{"compound": "Ag3Cd2In3Se8", "space_group": "P-4, tetragonal", "method": "r2SCAN+rVV10", "density ρ [g/cc]": 5.69, "formation energy ΔE_cp relative to the most competing phases [meV atom⁻¹]": 2, "E_coh per atom [eV per atom]": 3.16}
{"compound": "Ba3CoNb2O9", "space_group": "P-3m1", "method": "r2SCAN+U", "bulk modulus B_0 [GPa]": 147}
{"compound": "Sr2NiH5", "space_group": "I4mm, tetragonal", "method": "r2SCAN+rVV10", "modulus of rigidity [GPa]": 33, "Young modulus [GPa]": 81}
{"compound": "BaCu3O4", "space_group": "Cmmm, orthorhombic", "system": "(001) face", "method": "RPBE", "remark": "relaxed again to a volume 9% larger than its try's", "hydrogen adsorption energy calculated with the RPBE functional [eV]": -0.45}
{"compound": "PtAu3Ga2", "space_group": "Cmc2_1, orthorhombic", "method": "r²SCAN", "volume [Å³/atom]": 16.9}
{"compound": "Gd2NiPtO6", "space_group": "P2_1/c, monoclinic", "system": "(011) face", "method": "r²SCAN", "surface energy per unit area [J m⁻²]": 1.60}
{"compound": "Sc2SeS2", "space_group": "Fddd, orthorhombic", "system": "(100) face", "method": "r²SCAN", "surface energy per unit area [J m⁻²]": 0.53}
{"compound": "LaCuOS", "space_group": "P4/nmm, tetragonal", "method": "DD-r2SCANH with spin-orbit coupling", "DD-r2SCANH minimum direct gap minus fundamental gap [eV]": 0.00}
{"compound": "Zr5Ga3", "space_group": "P6_3/mcm, hexagonal", "method": "r²SCAN", "density ρ [g/cc]": 6.76, "formation energy ΔE_cp relative to the most competing phases [meV atom⁻¹]": 4, "E_coh per atom [eV per atom]": 5.20, "density of states at the Fermi energy [per eV per atom]": 0.63}
{"compound": "Y10CoAl3", "space_group": "P6_3/mmc, hexagonal", "method": "r2SCAN+rVV10", "bulk modulus B_0 [GPa]": 51}
{"compound": "Ti3Nb2Mo", "space_group": "P2_1/m, monoclinic", "system": "(101) face", "method": "r²SCAN", "vacuum work function [eV]": 3.43}
{"compound": "CuAg9", "space_group": "P4/mmm, tetragonal", "method": "r²SCAN", "magnetization M [μ_B/atom]": 0.00}
{"compound": "LaPrAl", "space_group": "P63/mmc", "method": "r²SCAN", "density ρ [g/cc]": 5.60, "formation energy ΔE_cp relative to the most competing phases [meV atom⁻¹]": 50, "density of states at the Fermi energy [per eV per atom]": 1.21}
{"compound": "CaCu6O8", "space_group": "Fm-3m, cubic", "method": "HSE06", "enthalpy of formation [eV per atom]": -0.86}
{"compound": "La4Bi3", "space_group": "I-43d", "method": "r2SCAN+rVV10", "magnetization M [μ_B/atom]": 0.37}
{"compound": "Ag2ZnSiS4", "space_group": "Pc, monoclinic", "method": "r²SCAN", "density ρ [g/cc]": 4.36, "formation energy ΔE_cp relative to the most competing phases [meV atom⁻¹]": -16, "E_coh per atom [eV per atom]": 3.56, "observed": "density 4.366 g/cm³ (monoclinic, calculated from X-ray cell)"}